We ran B3LYP-D4/C-PCM on the second transition state in the aqueous oxidation of the Si-Si bond of Si(SiH3)2(OH)-SiH3 (a cluster model of silicon) by HO2⁻ (4 further explicit waters, etchant at 1 mol/L, multistep oxidation; at this point: Si-O forms, Si-Si breaks, O-O breaks and H transfer) and found that its Si–Si distance to the leaving group is 2.509 Å and its imaginary frequency (absolute value) is 425 1/cm.